DFT results

- hexagonal La₂Cr₃Si in P6₃/mmc, hexagonal: DFT (PBEsol) density of states within about 0.4 eV of the Fermi energy 1.207 states/eV per atom, shear modulus (VRH average) 39.99 GPa, aggregate Young's modulus Y (VRH) 98.24 GPa, elastic tensor component C11 110.5 GPa, elastic tensor component C12 51.36 GPa, elastic tensor component C13 14.14 GPa
- orthorhombic ZrIrCo in Imma, orthorhombic: DFT (r2SCAN) ΔHf -0.55 eV atom⁻¹
- trigonal AuAgCo₆In₄ in P3m1, trigonal: vdW-DF2 (remark: doubtful: it includes the strain energy of another functional's geometry) ΔHf 0.38 eV atom⁻¹
- tetragonal SrPdNiBiSb in P4/nmm, tetragonal: PET-OMat-S (machine-learned potential) (remark: without LO-TO splitting) ω_max(Γ) 211 1/cm